When interstitial fluorine just below the Al/Ni-terminated (110) surface of NiAl (the most weakly bound atom of an adsorbed layer of 5.7 F atoms/nm² (4 per cell), with the others left on the surface, most stable site up to 2.15 Å deep) is calculated with r2SCAN+rVV10 on rescaled rev-vdW-DF2 geometries (remark: the same calculation in rev-vdW-DF2 missed its lab check on pure metals), the ΔE relative to on-surface F is 1.89 eV.

When fluorine interstitial in the subsurface region of Cu(100) (the most weakly bound atom of an adsorbed layer of 10.2 F atoms/nm² (6 per cell), with the others left on the surface, most stable site 2.15 to 4.3 Å deep) is calculated with r2SCAN+rVV10 on rescaled rev-vdW-DF2 geometries (remark: the same calculation in rev-vdW-DF2 missed its lab check on pure metals; a host atom moved far off its site; metastable, as a structure with a displaced host atom lies lower), the ΔE relative to on-surface F is 2.89 eV.